Formula  Symmetry  System  Functional  Remark  Result  experimental value
Al₅Cu₂NiCo₂  Cm  -  HSE06  -  electronic DOS in a window of about ±0.2 eV centered on the Fermi energy 0.320 states/eV per atom  -
PdCs₂H₆  Fm3̄m  -  PET-MAD-S 1.6 (machine-learned potential)  -  aggregate compressional wave velocity V_P 2.206 km s⁻¹; speed of sound (shear waves, polycrystal) 1.029 km s⁻¹; Debye temperature from elastic constants 126.9 K  -
Ti₃HfSe₈  C2/m  -  SCAN  doubtful: it includes the strain energy of another functional's geometry  formation energy per atom -1.17 eV atom⁻¹  -
Sn₂LiLu  P4/nmm  -  r2SCAN  -  crystal density 7.662 g cm⁻³; average nearest-neighbour interatomic distance 2.940 Å; lattice parameter along the a axis 4.329 Å; unit-cell edge length c 9.699 Å; mean distance d_avg of the 12 nearest atoms from the Li site 3.032 Å  -
WTa₂Ge₂  P4/mbm  (001) biaxial strain, ε = +3%  mBEEF  -  calculated E_gap 0.00 eV  -
LaSc3S6  Imm2  -  MACE-MPA-0+D3(BJ) (machine-learned potential)  -  formation energy per atom -2.00 eV atom⁻¹  -
K₂CaSe₂  P3̄m1  (101̄0) biaxial strain, ε = -0.8%  r2SCAN  -  conduction-band effective mass 0.28 m0  -
Pb₂Ge₃  R3m  -  PET-OMat-S (machine-learned potential)  -  bulk modulus K 39 GPa  -
SrAg₂O₂  P3̄m1  -  PBEsol  -  formation energy per atom -1.06 eV atom⁻¹  -
Al₄RuPt₂  R3m  at the lattice parameters of Ni₂RuAl₄  PBEsol  doubtful: the average over energy may be far from the value at the Fermi level itself, and can even change the other way  electronic DOS in a window of about ±0.2 eV centered on the Fermi energy 0.548 states/eV per atom  -
HfZr2VTe8  C2/m  -  r²SCAN+rVV10  -  mean distance d_avg of the 6 nearest atoms from the V site 2.786 Å  -
HfNiAl  P-62m  -3.6% uniaxial strain along [1-100]  PBEsol  -  calculated E_gap 0.00 eV  -
Hg₂Cd₂STe₃  P3m1  -  TM  -  V/N 32.3 Å³ per atom  -
AlNi₃  Cmmm  -  PBEsol  doubtful  mean Fermi speed 2.265 10⁵ m/s  -
CsAlS2  R-3m  -  MACE-MPA-0 (machine-learned potential)  -  softest optical mode frequency at q = 0 (negative if unstable) 76.23 cm^-1  -
Rh₇Ag  R3̄m  -  PBEsol+DMFT  -  highest long-lived on-site d-electron moment in the paramagnetic (PM) phase 0.168 Bohr magnetons; max. d-shell μ_inst 1.327 Bohr magnetons; quasiparticle mass renormalization 1.239  -
Sn₂SSe₃  C2/m  C2/m chemical order, 39% hetero-pairs  r²SCAN+D3(BJ)  -  formation energy per atom -0.36 eV atom⁻¹  -
Si2H4O2SSe  Pc  -  rVV10  -  V/N 14.7 Å³ per atom  -
Ga₂CrTi₂  P4/mbm  -  PET-OMat-S (machine-learned potential)  -  formation energy per atom -0.24 eV atom⁻¹  -
CdLaPS  R3̄m  -  optB88-vdW  doubtful: the differences between the cells may be largely numerical noise or rounding  conduction-band effective mass 0.16 m0  -
C22H12Te4  P-1  -  LDA  -  V/N 11.9 Å³ per atom  -
Zn₂Hg₃S₅  I4̄m2  -  r2SCAN  -  formation energy per atom -0.49 eV atom⁻¹  -
Fe2Ir4Ni3  C2/m  -  PET-OMat-S (machine-learned potential)  not the ground state  V/N 12.7 Å³ per atom  -
Au₂CaSrF₈  I422  -  PBEsol  -  V/N 15.0 Å³ per atom  -
GaBP₂  P3m1  biaxially strained by +1.6% in the (112̄0) plane, cell otherwise fixed  GW (G0W0@r²SCAN)  -  calculated direct gap E_g,dir 1.317 eV  -
IrSb  F4̄3m  -  HSE06  doubtful: it includes the strain energy of another functional's geometry  formation energy per atom 0.19 eV atom⁻¹  -
V₂CrCN₂  Fmmm  (001) biaxial strain, ε = +0.5%  PBEsol  -  electronic DOS in a window of about ±0.4 eV centered on the Fermi energy 0.742 states/eV per atom; maximum local spin moment 1.230 Bohr magnetons; E_strained − E_unstrained 0.899 meV/atom; ⟨σ_∥⟩ (tension positive) 3.649 GPa  -
Ta2N  P-31m  -2.4% uniaxial strain along [1-100]  HSE06  -  calculated E_gap 0.00 eV  unstrained Ta2N (hexagonal, P63/mmc): band gap 0 eV (metallic, no gap)
TaMo₃C₂N₂  R3̄m  -  PET-OMat-S (machine-learned potential)  -  isotropic shear modulus μ (Hill approximation) 69.79 GPa; Young's modulus (Voigt–Reuss–Hill average) 195.1 GPa; elastic stiffness c11 489.6 GPa; elastic stiffness c12 197.7 GPa; elastic stiffness c13 274.8 GPa; elastic stiffness c33 391.0 GPa  -
Ni3In2Bi  P6/mmm  +1.5% biaxial strain in the (0001) plane  MACE-MPA-0 (machine-learned potential)  -  E_strained − E_unstrained 3.882 meV/atom; ⟨σ_∥⟩ (tension positive) 2.200 GPa  -
Pb₇Lu₃  Cmmm  -  PET-OMat-S (machine-learned potential)  -  V/N 28.4 Å³ per atom  -
MgBaF₄  Cmcm  uniaxially strained by +3% along [010]  HSE06  -  longest Ba bond length in the first coordination shell 3.012 Å; average Poisson strain -0.356 %  -